Calculated properties

When adsorbed CHCHCHCHCH on the Si termination of C49-TiSi$_2$(021) (indexed with a < c < b) is calculated with RPBE//rev-vdW-DF2 (remark: the same calculation in rev-vdW-DF2 missed its lab check), the formation energy ΔE$_f$ with respect to gaseous CH$_4$ and H$_2$ is 6.94 eV.
We ran transition-state theory on rev-vdW-DF2//r2SCAN+rVV10 on the etch step (*Si)3Si• + COF2(g) → (*Si)3SiF + COF(g) (the dangling bond taking F from COF2) on Si(111), with one F on each top Si atom (1.15 nm² cell) (remark: r2SCAN+rVV10 missed its lab check on barriers; semilocal DFT tends to lower or remove radicals' barriers) and found that its log10 of the reaction rate per free site (s⁻¹) from the gas at 1 Torr and 25 °C is -9.5, its log10 of the reaction rate per free site (s⁻¹) from the gas at 1 Torr and 250 °C is -4.0, its log10 of the reaction rate per free site (s⁻¹) from the gas at 1 Torr and 600 °C is -0.9, its log10 k (k in s⁻¹) at 25 °C, starting from the adsorbed state is -2.3 and its log10 k (k in s⁻¹) at 250 °C, starting from the adsorbed state is 4.3.
We ran r²SCAN on cleavage fracture on a (111) plane decorated with Ir_Cu substitutional defects in cubic Cu [Fm$\bar{3}$m] (Ir coverage 4.52 atoms nm⁻² or 1 per 4 primitive 1×1 cells, no net cell charge, cleavage through a 2.06 Å interlayer gap) and found that its cohesive stress at a rigid separation of 0.25 Å is 21.3 GPa, its cohesive stress at a rigid separation of 0.45 Å is 24.9 GPa, its cohesive stress at a rigid separation of 0.65 Å is 23.5 GPa, its cohesive stress at a rigid separation of 0.9 Å is 19.2 GPa, its cohesive stress at a rigid separation of 1.4 Å is 11.0 GPa and its cohesive stress at a rigid separation of 2.2 Å is 3.86 GPa.
When wurtzite AlN doped with 33.3% La on the cation sites ((0001) growth plane, -2% biaxial strain, disorder represented by a single quasi-random Al$_{32}$La$_{16}$N$_{48}$ supercell) is calculated with r2SCAN+rVV10, the mean Born effective charge of Al, ⊥ c is 2.63 e, the mean transverse (Born) effective charge Z*$_T$ of Al for displacement and polarization along c is 2.77 e, the mean Born effective charge of La, ⊥ c is 3.88 e, the mean transverse (Born) effective charge Z*$_T$ of La for displacement and polarization along c is 3.96 e, the mean Born effective charge of N, ⊥ c is -3.05 e and the mean transverse (Born) effective charge Z*$_T$ of N for displacement and polarization along c is -3.16 e.
We ran PBEsol on r2SCAN+rVV10 geometries on an unsupported 8-cation-layer (110) slab cleaved from ferroelectric o-ZrO$_2$ (Pca21) (polar axis along c, 3 H$_2$O adsorbed on each surface per 37 Å² cell) (remark: not checked against measurements) and found that its energy with respect to the bulk monoclinic (P21/c) phase and isolated H$_2$O at 0 K is -65.9 meV per cation and its parent bulk phase energy with the monoclinic (P21/c) bulk set to zero is 52.3 meV per cation.
When Cr on a lattice site in Ge-I (charge state -1, 3 unpaired electrons, free-carrier scattering neglected) is calculated with r2SCAN + T-matrix and Boltzmann transport (remark: this method missed its lab check on dopants that give free carriers; leaves out scattering by the defect's spin or reorientation), the 300 K lattice thermal conductivity at a defect density of 1E17 cm-3 is 59.5 W/(m K), the 300 K lattice thermal conductivity at a defect density of 1E18 cm-3 is 55.4 W/(m K), the κ$_{ph}$ (T = 300 K, n$_{def}$ = 1 × 10¹⁹ cm⁻³) is 43.1 W/(m K), the phonon thermal conductivity at 300 K and a defect density of 1 × 10²⁰ cm⁻³ is 22.7 W/(m K) and the 300 K lattice thermal conductivity at a defect density of 1E21 cm-3 is 7.78 W/(m K).
We ran HSE06 on r2SCAN geometries on an O atom (bonded to 1 Ga and 2 Zn; to 1 Ga and 3 Zn without the defect; 2.71 Å from the defect) at an O vacancy (charge +2; the missing O was bonded to 1 Ga and 2 Zn; nearest metals Zn at 1.9 Å, Zn at 2.1 Å, Ga at 2.6 Å, Ga at 3.1 Å and Zn at 3.2 Å) in amorphous 1:1:2 indium-gallium-zinc oxide (remark: such values missed their lab check; a learned potential made the glass) and found that its C_Q (e²qQ/h) of ¹⁷O is -3.07 MHz.
We ran RPBE ΔSCF on r2SCAN+rVV10 geometries on a C atom (bonded to H, 2 C and Ru, and to Mo of the surface; C-C 1.52 to 1.53 Å, C-Ru 2.12 Å, C-surface Mo 2.29 Å; one of 2 alike) of intact adsorbed (benzene)(1,3-cyclohexadiene)ruthenium on bare Mo(110) (coverage 0.89 per nm²) (remark: not checked against measurements; partly dissociated, with a bond stretched by over 18%) and found that its core-level C 1s binding-energy shift (relative to C bonded to H, 2 C and Ru in gaseous Ru(C6H6)(chd), 1.43, 1.52 and 2.16 Å from its heavy neighbours, after adding the adsorbate-free surface's work function) is -0.39 eV.
When a Si atom (in C6H17N3Si; bonded to 3 N, and to 2 W of the surface) of reacted SiH(NMe2)3 (split into C6H18N3Si (on W) and H (on W)) on uncovered (110) face of tungsten (surface coverage 0.88 nm⁻²) is calculated with r2SCAN on r2SCAN+rVV10 geometries (remark: other products may be lower), the ground-state Bader charge of Si is 2.10 e, the q$_{Bader}$(Si) with the core hole (hole charge included) is 1.56 e and the core-hole-induced increase in the adsorbate's Bader electron count (overestimates CT) is 1.14.
We ran transition-state theory on r2SCAN+rVV10 on MoO2Cl2 adsorbed on a full inhibitor layer of dichlorodimethylsilane (bound by SiMe2Cl2 + H* → SiC2H6Cl* + HCl; 3.6 per nm²), less one molecule per cell, on a-Al$_2$O$_3$ with a surface OH coverage of 7.2 per nm² (1.11 nm² periodic slab model) (remark: not checked against measurements; one patch of a glass that a learned potential made; the slab has a lower form; with estimated vibrations) and found that its Arrhenius E$_{des}$ for intact molecular desorption at 400 °C is 0.51 eV, its log10 of the desorption prefactor of the molecularly adsorbed species in s⁻¹ at 400 °C is 16.4, its common logarithm of k$_{des}$ in s⁻¹ for the molecularly adsorbed species leaving intact at 250 °C is 11.5 and its common logarithm of k$_{des}$ in s⁻¹ for the molecularly adsorbed species leaving intact at 400 °C is 12.6.
We ran r2SCAN+rVV10 on interstitial Cu in α-GeSe [Pnma] and found that its Bader charge on Cu for defect charge state q = +1 is 0.32 e and its Bader charge on Cu for defect charge state q = -1 is 0.21 e.
We ran r²SCAN on a Zn atom (bonded to 4 O; 3.30 Å from the defect) at interstitial H (charge -1; as H on metal; nearest metals In at 1.9 Å, In at 1.9 Å, Ga at 3.2 Å, Ga at 3.2 Å and Zn at 3.3 Å) in a-InGaZnO$_4$ at a low density of 4.75 g/cm³ (remark: not checked against measurements; a learned potential made the glass; usually not the lowest form at this charge; includes a lasting rearrangement of the glass; without the cell's charged background, about 0.2 eV higher per unit of positive charge; with the core hole its sign may differ) and found that its initial-state Zn 1s core-level binding energy shift relative to the Zn average in the defect-free film is -0.21 eV and its initial-state chemical shift of the Zn 1s XPS binding energy from the same atom's defect-free value is 0.02 eV.